Calculations on vanadium substituting for Te in tetragonal Fr4TeO5 (I4, No. 79) (1 in 4) with hybrid DFT (HSE06) yield a net spin moment of the cell of 1 μB.
With r2SCAN+SOC, we obtain for the (101) surface of Ti4GeSi (P4/mcc) (5.8 Å film) a work function of 3.62 eV.
Calculations on a two-dimensional crystal of rhombohedral SrGe2As2 (R-3m, No. 166) (2 layers) with hybrid DFT (HSE06) yield an ionization potential of 4.11 eV.
Calculations on monoclinic Ti6C3O2 (110) (C2/m, No. 12) (4.3 Å film) with AM05 (remark: doubtful: it includes the strain energy of another functional's geometry) yield a surface energy of 2.97 J/m².
Calculations on Se substituting for P in RbZnP (P-6m2) (1 in 12) with DFT (r2SCAN) yield a lattice constant a of 4.091 Å, a lattice constant c of 5.473 Å, a mean distance from the doped site to its 3 nearest neighbours of 2.563 Å and a change in volume per atom of 1.278 %.
With r2SCAN+D3(BJ), we obtain for monoclinic SrCa5Se6 (010) (C2/m, No. 12) (6.3 Å film) an ionization potential of 4.17 eV.
With hybrid DFT (HSE06), we obtain for rhombohedral ZnSnSbBi (11-20) (R3m, No. 160) (9.1 Å film) a calculated smallest direct gap of 0.467 eV.
With MACE-MPA-0 (machine-learned potential), we obtain for tetragonal YTaO4 (I4_1/amd, No. 141) a bulk modulus of 130 GPa.
With DFT (r2SCAN), we obtain for Ba2Bi2NiTe2O12 (R-3) an energy of formation of -1.75 eV per atom.
With hybrid DFT (HSE06), we obtain for hexagonal Ti3Ru2Sn3 (10-10) (P-62m, No. 189) (12.6 Å film) a calculated band gap of 0.00 eV.
Calculations on the (11-20) surface of KScSe2 (R3m) (17.7 Å film) with hybrid DFT (HSE06) yield a calculated band gap of 2.44 eV.
Calculations on H substituting for O (4-fold site) in orthorhombic Cd2SnO4 (Pbam, No. 55) (1 in 16) with hybrid DFT (HSE06) yield a substitution energy of 4.25 eV.
With DFT-PBEsol, we obtain for cubic NbMnIrAl (110) (F-43m, No. 216) (4.3 Å film) a net moment of 0.46 μB per atom.
Calculations on orthorhombic V13Cr3 (Amm2, No. 38) with DFT (r2SCAN) yield a density of states within about 0.4 eV of the Fermi level of 1.346 states/eV per atom.
Calculations on a slab model of the (11-20) surface of LaAg2Zn (about 11 Å thick (on the ordered crystal's own axes), with Li for the outermost Ag) with BEEF-vdW yield a work function of 3.32 eV.
With hybrid DFT (HSE06), we obtain for tetragonal CaCoSi (100) (P4/nmm, No. 129) (9.7 Å film) (remark: doubtful: it includes the strain energy of another functional's geometry) a surface energy of 1.46 J/m².
Calculations on a neutral vacant Se site (site 1 of 2) in tetragonal Zn4SSe2Te (I-4, No. 82) (32-atom cell) with DFT (r2SCAN) yield a mean outward shift of the defect site's first shell of neighbours of -0.317 Å and a largest shift of a host atom of 0.317 Å.
Calculations on a neutral S vacancy (next to 1 Mo and 2 Ta) in Ta2MoVS8 (Pmm2) (24-atom cell) with HSEsol yield a net spin moment of the cell of 5.025 μB and a largest spin moment on one atom of 1.473 μB.
With DFT (r2SCAN), we obtain for CoPt2Cu (R-3m) a volume of 13.6 Å³ per atom.
With r2SCAN-L, we obtain for a neutral vacant Ca site in tetragonal Ca2PdZn3Al4 (P-4m2, No. 115) (30-atom cell, from the pure elements) (remark: doubtful: it includes the strain energy of another functional's geometry) a defect formation energy of 3.02 eV.
Calculations on tetragonal TaCo2Cu (P4/mmm, No. 123) with DFT (r2SCAN) (remark: doubtful: the average over energy may be far from the value at the Fermi level itself, and can even change the other way) yield a density of states within about 0.4 eV of the Fermi level of 0.278 states/eV per atom.
With HISS, we obtain for a neutral vacant Pt site (next to 6 Se) in a sheet of VPt2SSe5 (27-atom cell) a calculated widest gap near the Fermi level of 1.024 eV, a calculated gap between filled and empty levels of 1.024 eV, a net spin moment of the cell of 3 μB and a largest spin moment on one atom of 1.668 μB.
Calculations on a slab model of the (010) surface of BeZnTe2 (about 8 Å thick ({11-20} on the underlying hexagonal axes)) with DFT-PBEsol yield a lattice constant a of 6.775 Å, a lattice constant b of 7.098 Å, a mean distance to the nearest neighbour of 2.431 Å and a height between the outermost atoms of 6.704 Å.
With DFT (r2SCAN), we obtain for rhombohedral Sn2Ge3Se2Te3 (11-20) (R3m, No. 160) (4.2 Å film) an ionization potential of 4.97 eV.